Calculated properties

| Formula | Space group | System | Theory | Remark | Highest zone-center phonon frequency [cm-1] |
|---|---|---|---|---|---|
| CdZn2HgSeTe3 | Cm | +2% biaxial strain in the (001) plane, other dimensions held | Stillinger-Weber (force field) | without LO-TO splitting | 279 |
| TaAg2AsO6 | P-1 | - | SevenNet-l3i5 (machine-learned potential) | without LO-TO splitting | 865 |
| FeCrV4 | P4/mmm | -1% biaxial strain in the (001) plane | PET-OMAD-S (machine-learned potential) | without LO-TO splitting | 333 |
| cubic perovskite CsYbCl3 | Pm-3m | +0.8% uniaxial strain along [110] | PBEsol | without LO-TO splitting | 242 |